Calculated properties

We ran PET-OMat-S (machine-learned potential) on tetragonal SnRu8 (space group I4/mmm) and found that its shear modulus (Hill average) is 121.2 GPa, its Young's modulus (Hill average) is 312.8 GPa, its elastic constant C11 is 382.9 GPa, its elastic constant C12 is 187.4 GPa, its elastic constant C13 is 173.4 GPa and its elastic constant C33 is 397.5 GPa.

We ran MACE-MPA-0 (machine-learned potential) on tetragonal Pt4Co (space group I4/mmm) and found that its shear modulus (Hill average) is 78.37 GPa, its Young's modulus (Hill average) is 213.5 GPa, its elastic constant C11 is 411.9 GPa, its elastic constant C12 is 156.6 GPa, its elastic constant C13 is 215.0 GPa and its elastic constant C33 is 323.6 GPa.

When tetragonal ordered Ge0.625Si0.375 (space group P-4m2) is calculated with r2SCAN meta-GGA, the shear modulus (Hill average) is 60.80 GPa, the Young's modulus (Hill average) is 146.5 GPa, the elastic constant C11 is 173.1 GPa, the elastic constant C12 is 23.95 GPa and the elastic constant C13 is 52.13 GPa.

When monoclinic Co2Cd2RbKCl12 (space group C2) is calculated with PET-OMat-S (machine-learned potential), the shear modulus (Hill average) is 7.32 GPa, the Young's modulus (Hill average) is 19.28 GPa, the Poisson's ratio (Hill average) is 0.317, the longitudinal speed of sound in a polycrystal is 3.096 km/s, the transverse speed of sound in a polycrystal is 1.601 km/s and the elastic Debye temperature is 174.0 K.

When tetragonal GaMnCo2 (space group P4/mmm) (started as P4/mmm (form 1)) is calculated with SevenNet-l3i5 (machine-learned potential) (remark: doubtful: it relaxed to a cell whose proportions differ from the given one's by over 8%), the shear modulus (Hill average) is 62.30 GPa, the Young's modulus (Hill average) is 167.5 GPa, the elastic constant C11 is 224.5 GPa, the elastic constant C12 is 193.7 GPa, the elastic constant C13 is 138.6 GPa and the elastic constant C33 is 230.8 GPa.

When monoclinic Ni5V (space group C2/m) is calculated with MACE-MPA-0 (machine-learned potential), the shear modulus (Hill average) is 94.86 GPa, the Young's modulus (Hill average) is 247.8 GPa, the Poisson's ratio (Hill average) is 0.306, the longitudinal speed of sound in a polycrystal is 6.308 km/s, the transverse speed of sound in a polycrystal is 3.333 km/s and the elastic Debye temperature is 496.3 K.

We ran PET-MAD-S 1.6 (machine-learned potential) on orthorhombic PtNbGe (space group Pnma) and found that its shear modulus (Hill average) is 49.99 GPa, its Young's modulus (Hill average) is 138.1 GPa, its Poisson's ratio (Hill average) is 0.381, its longitudinal speed of sound in a polycrystal is 4.566 km/s, its transverse speed of sound in a polycrystal is 2.004 km/s and its elastic Debye temperature is 267.1 K.

When orthorhombic Ag3Ni5 (space group Cmmm) is calculated with SevenNet-0 (machine-learned potential), the shear modulus (Hill average) is 37.20 GPa, the Young's modulus (Hill average) is 103.2 GPa, the Poisson's ratio (Hill average) is 0.387, the longitudinal speed of sound in a polycrystal is 4.592 km/s, the transverse speed of sound in a polycrystal is 1.971 km/s and the elastic Debye temperature is 279.4 K.